Computed values

According to HSE06 on r²SCAN geometries, a Zn atom (bonded to 4 O; to 5 O without the defect; 2.41 Å from the defect) at interstitial H (charge -1; as a hydroxyl; nearest metals Zn at 2.4 Å, Zn at 2.4 Å, Zn at 2.4 Å, Zn at 2.9 Å and Zn at 3.0 Å) in a-InGaZnO<sub>4</sub> (remark: such values missed their lab check; a learned potential made the glass; metals trap two of the electrons, and in HSE06 such forms are almost never as stable as charge +1; includes a lasting rearrangement of the glass; the sign means little, as η is near 1) has a ⁶⁷Zn quadrupole coupling constant (C_Q) of -16.8 MHz. At the ωB97M-V//ωB97X-D3(BJ) level, the dissociative (e,2e) reaction of gas-phase CoH leading to H⁺ and atomic Co (remark: not checked against measurements; the double hybrid and the other functionals disagree) shows a thermodynamic threshold energy at 0 K of 16.28 eV. At the ωB97M-V//r²SCAN+rVV10 level, hexafluorobutadiene adsorbed on Si(100)-(2×1), with one H on each dimer atom (coverage 0.85 per nm², reacted: split into C4F5 (on Si) and F (on Si), 1 C-F bond opened) (remark: not checked against measurements; other products may be lower) shows a ΔE<sub>ads</sub>, reactive, from the gas phase (exothermic < 0) of -2.65 eV. According to optB88-vdW//rev-vdW-DF2, PO* + * → O* + P* on Rh(211), with * a surface site (remark: not checked against measurements) has a reaction energy for separately adsorbed reactants and products of -0.11 eV. At the r²SCAN+rVV10 level, monoclinic (P21/c) ZrO<sub>2</sub> with Gd on 3.12% of cation sites and F on 1.56% of anion sites (fully relaxed Zr<sub>31</sub>GdO<sub>63</sub>F supercell, one special quasi-random structure) (remark: not checked against measurements) shows a relative energy with respect to the ferroelectric Pca2_1 phase of -29.7 meV per formula unit. At the optB88-vdW//rev-vdW-DF2 level, the dissociation of adsorbed Al(CH<sub>3</sub>)<sub>3</sub>F into adsorbed Al(CH<sub>3</sub>)<sub>2</sub>F and CH<sub>3</sub> on the Al-terminated Al<sub>3</sub>Ti(110) surface (remark: this method puts whole depositions too far uphill) shows a reaction energy for separately adsorbed reactants and products of -0.29 eV. According to r²SCAN+rVV10, H2 adsorbed on a full inhibitor layer of butanal (bound by butanal + H* → C4H9O*; 3.0 per nm²) on monoclinic ZrO<sub>2</sub>(-111), hydroxylated (4.5 bridging OH per nm²) (simulation cell cross-section 1.33 nm²) (remark: this method missed its lab check on layers' densities and losses; the reference surface relaxed to a lower form) has a molecular adsorption energy (negative if bound) of -0.10 eV. According to PBE0-D3(BJ)//ωB97X-D3(BJ), gaseous ZrCl3(OiPr) (name: trichloro(isopropoxo)zirconium) (remark: not checked against measurements) has an IP_vert of 10.55 eV, an adiabatic ionization potential of 9.92 eV, a VEA of 0.26 eV, an adiabatic electron affinity EA_ad of 0.94 eV and a vertical detachment energy of the anion of 1.84 eV.